Calculated properties

Formula; Symmetry; System; Functional; Remark; Result; experiment
K₂MgMnF₆ (110); C2/m, monoclinic; 12.4 Å slab; GGA-PBE; -; "mean distance to the nearest neighbour 2.132 Å; distance between the film's outermost nuclei 12.15 Å; shortest distance between two atoms 1.916 Å"; -
dialuminum trisulfide (0001); R3̄c, rhombohedral; 10.9 Å slab; r2SCAN meta-GGA; -; electron affinity 5.58 eV; -
stishovite (silicon(IV) oxide); P4₂/mnm, tetragonal; (100) surface plane, 10.6 Å slab; r2SCAN+D3(BJ); -; ionization energy 9.07 eV; SiO2 (amorphous): ionisation energy = 9.4 eV
FeB-type TiSi; Pnma; (001) surface, 7.5 Å film; GGA-PBE; -; "mean distance to the nearest neighbour 2.461 Å; distance between the film's outermost nuclei 6.625 Å; shortest distance between two atoms 2.371 Å"; -
Ba₂SrTi₃O₉; P3m1, trigonal; Bi-on-Ti substitution (Bi(Ti)) (site 3 of 3), substitution level 1/6; GGA-PBE; -; substitution energy 7.55 eV; -
TiSi2-type titanium digermanide; -; Hf-on-Ti substitution (Hf(Ti)), 25% Hf doping; SCAN; -; density of states within about 0.4 eV of the Fermi level 0.349 states/eV per atom; -
BiSbI₆; R3̄, rhombohedral; -; PET-OMat-S+D3(BJ) (machine-learned potential); -; volume 41.2 Å³/atom; -
SnSi2; Cm; neutral Si vacancy (next to 1 Si and 3 Sn), 30-atom cell, Sn-rich; GGA-PBE; -; formation energy 2.01 eV; -
Sr₂SeS; P4/nmm, tetragonal; -; r2SCAN meta-GGA; -; "calculated widest gap near the Fermi level 2.665 eV; calculated gap between filled and empty levels 2.665 eV"; -
CdSn3O4; Amm2; sheet, 1 layer; DFT-LDA; doubtful; electron affinity 4.03 eV; -
W2S3Se; P-3m1; Nb substituting for W (next to 3 S and 3 Se), 8.33% Nb; HSE06 hybrid DFT; -; "calculated widest gap near the Fermi level 0.965 eV; calculated gap between filled and empty levels 0.000 eV"; -
Sc₃CdC; Pm3̄m, cubic; -; SevenNet-l3i5 (machine-learned potential); -; bulk modulus 91 GPa; -